Calculated properties

When Al3GaAs4 (Pm-3m) is calculated with PET-OMat-S (machine-learned potential), the Debye temperature from elastic constants is 340.9 K.
We ran PET-OMat-S+D3(BJ) (machine-learned potential) on ordered Al0.5In0.5N (P-4m2) and found that its Debye temperature from elastic constants is 539.4 K.
When Cu5Ag3 (I4/mmm) is calculated with EAM (force field), the Debye temperature from elastic constants is 314.2 K.
When ordered CdS0.25Te0.75 (Pmm2) is calculated with Stillinger-Weber (force field), the Debye temperature from elastic constants is 210.5 K.
When ScInAlGaO6 (R3) is calculated with GGA-PBEsol, the Debye temperature from elastic constants is 610.4 K.
We ran MACE-MPA-0+D3(BJ) (machine-learned potential) on Lu2SO2 (Ima2) and found that its Debye temperature from elastic constants is 337.0 K.
When RuRh (P4/mmm) is calculated with PBEsol+D3(BJ)-ATM, the Debye temperature from elastic constants is 567.2 K.
When TiSnSe4 (Imma) is calculated with GGA-PBE, the Debye temperature from elastic constants is 202.3 K.
We ran GGA-PBEsol on Ge7C (P3m1) and found that its Debye temperature from elastic constants is 361.5 K.
When ordered MgCd0.5Zn0.5TeO (Pm) is calculated with GGA-PBEsol, the Debye temperature from elastic constants is 249.1 K.
We ran MACE-MPA-0 (machine-learned potential) on ZnInAl3 (P-1) and found that its Debye temperature from elastic constants is 208.6 K.
We ran GGA-PBEsol on HfWN2O2 (Pc) and found that its Debye temperature from elastic constants is 495.4 K.
When YScCu2 (P4/mmm) is calculated with PET-OMAD-S (machine-learned potential), the Debye temperature from elastic constants is 313.9 K.
We ran GGA-PBEsol on Pt3Ag2 (C2/m) and found that its Debye temperature from elastic constants is 251.5 K.
We ran PET-MAD-S 1.6 (machine-learned potential) on Sn4Ge8Se3STe8 (P3m1) and found that its Debye temperature from elastic constants is 203.6 K.
When RuRhAl2 (P4/mmm) is calculated with PET-MAD-S 1.6 (machine-learned potential), the Debye temperature from elastic constants is 535.7 K.
When In2Ga2As3Sb (Amm2) is calculated with MACE-MPA-0 (machine-learned potential), the Debye temperature from elastic constants is 227.4 K.
We ran PET-MAD-S 1.6 (machine-learned potential) on Hg3ZnSe2S2 (Pm) and found that its Debye temperature from elastic constants is 170.4 K.
We ran PET-OMat-S (machine-learned potential) on Mg2Pt2TiMnO8 (C2/m) and found that its Debye temperature from elastic constants is 357.4 K.
When perovskite MgGeO3 (Pnma) is calculated with GGA-PBEsol, the Debye temperature from elastic constants is 740.8 K.
We ran MACE-MPA-0+D3(BJ) (machine-learned potential) on ordered Sn0.5Si0.5O2 (I4_1md) and found that its Debye temperature from elastic constants is 608.9 K.
When sodium thioarsenate (Na3AsS4) (P-42_1c) is calculated with GGA-PBEsol, the Debye temperature from elastic constants is 212.3 K.
When ordered Sn0.25Ge0.5Si0.25O2 (Pm) is calculated with GGA-PBEsol, the Debye temperature from elastic constants is 720.4 K.
When PdPt3SiGe3 (I4mm) is calculated with PET-OMAD-S (machine-learned potential), the Debye temperature from elastic constants is 259.7 K.